DFT results

Crystal; Theory; Remark; Thermochemical threshold E_th(0 K) [eV]
the gas-phase dissociative electron attachment e⁻ + BH(OiPr) → BH⁻ + OiPr; PBE0-D3(BJ)//ωB97X-D3(BJ); not checked against measurements; 4.98
reaction Ni(PF3)4(g) + e⁻ → Ni(PF3)3⁺(g) + PF3(g) + 2e⁻; B2GP-PLYP-D3(BJ)//ωB97X-D3(BJ); "not checked against measurements; the double hybrid and the other functionals disagree"; 11.37
the gas-phase dissociative ionization e⁻ + MoCl2(CO)2 → MoCl(CO)2⁺ + Cl + 2 e⁻; r2SCAN-D4//ωB97X-D3(BJ); "not checked against measurements; a ground state's spin is unsure"; 12.11
formation of the PH3⁺ fragment ion via e⁻ + Ru(PH3) → Ru + PH3⁺ + 2e⁻ in the gas phase; CCSD(T)//ωB97X-D3(BJ); "not checked against measurements; a species has a lower, rearranged form; an atom's spin-orbit lowering may be too small"; 10.96